| formula | space group | case | functional | remark | result |
|---|---|---|---|---|---|
| Hf2S | P63/mmc | Ga substituting for Hf, 1 in 16 | HSE | doubtful: it includes the strain energy of another functional's geometry | substitutional energy 1.07 eV |
| Ti3Sn | Pm-3m | Be substituting for Sn, 1 in 8 | r2SCAN+SOC | - | average DOS within approximately ±0.4 eV of the Fermi level 1.307 states/eV per atom |
| Ge2VF8 | C2/m | neutral F vacancy (next to 1 Ge and 1 V), 33-atom cell | DD-RSH-CAM | - | theoretical energy of the lowest unoccupied state relative to the highest occupied state 3.094 eV; net spin magnetic moment per cell 4 Bohr magnetons; maximum atom-resolved spin moment 1.619 Bohr magnetons |
| Ra2LaOsO6 | Fm-3m | neutral O vacancy, 30-atom cell | r2SCAN+D3(BJ) | not the ground state | net spin magnetic moment per cell 9 Bohr magnetons; maximum atom-resolved spin moment 1.645 Bohr magnetons |
| rubidium lithium selenide (RbLiSe) | P4/nmm, no. 129 | (100) face, 6.8 Å thick film | HSE | - | theoretical band-gap energy 2.68 eV |
| TiGa6 intermetallic | P63/mmc, no. 194 | - | r²SCAN | - | average DOS within approximately ±0.4 eV of the Fermi level 0.347 states/eV per atom |
| Sc4RhCu2Ga intermetallic | R-3m, no. 166 | (10-10) face, 5.3 Å thick film | r²SCAN | - | mean nearest-neighbour distance 2.631 Å; separation of the film's two opposite outermost atomic planes 4.166 Å; smallest interatomic separation 2.542 Å |
| Hg2CdSe2Te (110) surface | Cmc21, no. 36 | 13.2 Å thick film | HSE | - | theoretical band-gap energy 1.32 eV |
| ScFe12 | I4/mmm | - | r²SCAN | - | average DOS within approximately ±0.4 eV of the Fermi level 0.618 states/eV per atom; spin polarization around the Fermi energy -22.69 %; maximum atom-resolved spin moment 2.670 Bohr magnetons |
| NbVI6 | P-31m | - | N12 | doubtful: the moment doesn't fit the electron count, so bands are partly filled on this k-mesh | maximum atom-resolved spin moment 2.143 Bohr magnetons |
| lithium sodium lead bromide (LiNaPb2Br6) | R3, no. 146 | - | r²SCAN | - | cell volume per atom 31.5 Å³ per atom |
| lanthanum zirconium niobium oxide (LaZr2NbO8) | I-4, no. 82 | neutral Nb-on-Zr antisite (4-fold site), pure-element reservoirs, 24-atom supercell | SevenNet-0 (machine-learned potential) | - | formation enthalpy 2.69 eV |